DFT results

When RhTeCl (space group Pmmn, #59) is calculated with r2SCAN+D4, the net moment is 0.0 μB/atom.
We ran PBE on WSe<sub>2</sub> (space group P3m1, #156) and found that its net moment is 0.0 μB/atom.
When LiMo<sub>3</sub>Te<sub>3</sub> (space group P6<sub>3</sub>/m, #176) is calculated with r2SCAN, the net moment is 0.0 μB/atom.
When LuZrIrZn (space group P4/nmm, #129) is calculated with r2SCAN, the net moment is 0.0 μB/atom.
When Rb<sub>2</sub>AgIrBr<sub>6</sub> (space group Fm-3m, #225) is calculated with r2SCAN, the net moment is 0.0 μB/atom.
When LuBi(BO<sub>3</sub>)<sub>2</sub> (space group P-1, #2) is calculated with PBEsol, the net moment is 0.0 μB/atom.
When NaAuSe2 (space group P4/mbm) is calculated with HSEsol, the net moment is 0.0 μB/atom.
When Bi2ONF (space group Pnma) is calculated with r2SCAN+D4, the net moment is 0.0 μB/atom.
When Mn4AsCl5 (space group Imma) is calculated with r2SCAN+U+rVV10, the net moment is 0.0 μB/atom.
We ran r2SCAN+rVV10 on Na<sub>6</sub>BiH<sub>2</sub>Br (space group P6<sub>3</sub>/mmc, #194) and found that its net moment is 0.0 μB/atom.
When ScOI (space group C2/m, #12) is calculated with r2SCAN+rVV10, the net moment is 0.0 μB/atom.
When NiFe<sub>3</sub>O<sub>6</sub> (space group Pc, #7) is calculated with r2SCAN+U, the net moment is 0.0 μB/atom.